{"formula": "Fe-Pt-Pd-Ni compound Fe2Pt2PdNi", "sg": "No. 8", "xc": "r²SCAN", "V/N [Å^3/atom]": 13.6}
{"formula": "Hf2ZnC", "sg": "Cmcm", "case": "(001) surface, 4.5 Å film", "xc": "r2SCAN+SOC", "calculated electronic band gap [eV]": 0.00}
{"formula": "Li2SiTeO6", "sg": "No. 146", "case": "tantalum substituting for tellurium, sublattice concentration 1/7", "xc": "r²SCAN", "total spin moment ms of the cell [μ_B]": 1, "largest on-site spin moment [μ_B]": 0.134}
{"formula": "Ta-Pd compound TaPd7", "sg": "No. 12", "case": "silver substituting for palladium (next to 8 Pd and 4 Ta), sublattice concentration 1/28", "xc": "r²SCAN", "remark": "doubtful", "energy of substitution [eV]": 1.13}
{"formula": "Ca-In-Bi compound CaIn2Bi", "sg": "No. 123", "case": "neutral indium-on-calcium antisite, 32 atoms per supercell, pure elements as reference", "xc": "HSE", "remark": "doubtful: it includes the strain energy of another functional's geometry", "formation energy [eV]": 1.97}
{"formula": "YB6", "sg": "Pm-3m", "xc": "optB88-vdW+U", "N(E) within ~0.4 eV of EF [states/eV per atom]": 0.123}
{"formula": "yttrium copper silicide (YCu2Si2)", "sg": "No. 139", "case": "(100) surface, t_film = 3.9 Å", "xc": "HSE", "remark": "doubtful", "work function [eV]": 4.06}
{"formula": "silver zinc indium sulfide (AgZn3InS5)", "sg": "No. 1", "case": "magnesium substituting for zinc (site 1 of 6), sublattice concentration 1/12", "xc": "mBEEF", "remark": "doubtful: it includes the strain energy of another functional's geometry", "energy of substitution [eV]": -1.49}
{"formula": "CaGe2O5", "sg": "P-1", "case": "C substituting for O (site 4 of 5), 10% C", "xc": "BLYP", "total spin moment ms of the cell [μ_B]": 2, "largest on-site spin moment [μ_B]": 0.822}
{"formula": "Mg-Zn compound Mg3Zn2", "sg": "No. 71", "case": "(100) surface, t_film = 4.4 Å", "xc": "DFT-LDA", "surface energy per unit area [J/m²]": 0.94}
{"formula": "silver cadmium bismuth sulfide (Ag3CdBi8S15)", "sg": "No. 1", "case": "close dopant pair", "xc": "CHGNet 0.3.0 (machine-learned potential)", "energy change ΔE on forming the pair from isolated defects [eV]": -0.054}
{"formula": "WSnS2Te2", "sg": "No. 8", "case": "freestanding sheet, 3L", "xc": "DFT-LDA", "calculated electronic band gap [eV]": 0.00}